Simulation summary

According to r2SCAN on HSE06 geometries, the iron-oxygen pair (Fe_Ga–O_N) in GaN (charge 0, spin 2, about Cs symmetry, nucleus: N with 3 Ga at 1.90 to 1.92 Å and 1 Fe at 2.07 Å, 2.07 Å from the atom with the most spin) (remark: in a test radical the isotropic part was over 25% off the all-electron value) has an isotropic ¹⁴N hyperfine coupling a of 4.15 MHz and an axial ¹⁴N hyperfine coupling b (A∥ = a + 2b) of 0.69 MHz. According to PBEsol on HSE06 geometries, platinum replacing aluminum (Pt_Al) in AlN (charge +2, spin 1/2, about Cs symmetry, nucleus: N with 3 Al at 1.90 to 1.95 Å and 1 Pt at 1.97 Å, 1.97 Å from the atom with the most spin, mean of 2 alike) has an isotropic ¹⁴N hyperfine coupling a of 8.65 MHz, an axial ¹⁴N hyperfine coupling b (A∥ = a + 2b) of 9.05 MHz, a quadrupole coupling eQVzz/h of ¹⁴N of 3.04 MHz and a net spin on the atom (in its Voronoi cell) of 0.174 electrons.